Simulation summary

* crystalline WAlN2 electrode on a-ZrO2: r2SCAN (remark: a learned potential made the glass) work function of the metal surface exposed by separating the interface 4.125 eV, W_sep (unrelaxed) 3.046 J/m^2
* crystalline Cu3Ni electrode on a-ZrO2, interfacial oxygen 2 nm⁻²: r2SCAN (remark: a learned potential made the glass) work function of the metal surface exposed by separating the interface 5.816 eV, W_sep (unrelaxed) 2.224 J/m^2
* Sb3Mo electrode on a-ZrO2: r2SCAN (remark: a learned potential made the glass) work function of the metal surface exposed by separating the interface 4.502 eV, W_sep (unrelaxed) 0.303 J/m^2
* crystalline Ru3Pb on amorphous Al2O3 with 2 O/nm² between them: r2SCAN (remark: a learned potential made the glass) work function of the metal surface exposed by separating the interface 4.502 eV, W_sep (unrelaxed) 1.152 J/m^2
* largely disordered Zr3Al on amorphous HfO2 with 7 O/nm² between them: r2SCAN (remark: a learned potential made the glass) work function of the metal surface exposed by separating the interface 3.650 eV
* crystalline TiWC2 electrode on a-HfSiO4, interfacial oxygen 2 nm⁻²: r2SCAN (remark: a learned potential made the glass) work function of the metal surface exposed by separating the interface 5.109 eV, W_sep (unrelaxed) 1.830 J/m^2
* Sn3Ru electrode on a-ZrO2: r2SCAN (remark: a learned potential made the glass) work function of the metal surface exposed by separating the interface 4.320 eV, W_sep (unrelaxed) 0.371 J/m^2
* largely disordered PtSc electrode on a-Al2O3, interfacial oxygen 2 nm⁻²: r2SCAN (remark: a learned potential made the glass) work function of the metal surface exposed by separating the interface 3.390 eV, W_sep (unrelaxed) 3.715 J/m^2
* Tc3Al electrode on a-ZrO2: r2SCAN (remark: a learned potential made the glass) work function of the metal surface exposed by separating the interface 4.212 eV, W_sep (unrelaxed) 2.426 J/m^2
* largely disordered AlCa on amorphous ZrO2 with 2 O/nm² between them: r2SCAN (remark: a learned potential made the glass) work function of the metal surface exposed by separating the interface 2.955 eV, W_sep (unrelaxed) 3.343 J/m^2
* crystalline IrZn electrode on a-Al2O3, interfacial oxygen 4.5 nm⁻²: r2SCAN (remark: a learned potential made the glass) work function of the metal surface exposed by separating the interface 5.383 eV, W_sep (unrelaxed) 1.954 J/m^2
* Ni3Pt electrode on a-ZrO2: r2SCAN (remark: a learned potential made the glass) work function of the metal surface exposed by separating the interface 4.488 eV, W_sep (unrelaxed) 1.968 J/m^2